Computed values

r²SCAN predicts that LaPd₄Au (Cmmm) has a bulk modulus of 137 GPa.

r²SCAN predicts that cubic double perovskite Sr₂ZnMoO₆ has a bulk modulus of 152 GPa.

r²SCAN gives Y₂Cu₄ZnSi₃ (P4̄m2) a bulk modulus of 120 GPa.

r2SCAN+rVV10 gives Sn₅PSe₄ (I4/mmm) a bulk modulus of 54 GPa.

r2SCAN+rVV10 gives Ba₂FeAs₂ (Ibam) a bulk modulus of 43 GPa.

r²SCAN gives Hf₅NbSi₄ (P4/m) a bulk modulus of 159 GPa.

r²SCAN gives Zr2Ga2Al (C2/m) a bulk modulus of 120 GPa.

r²SCAN predicts that Cu₅Zn (C2/m) has a bulk modulus of 153 GPa.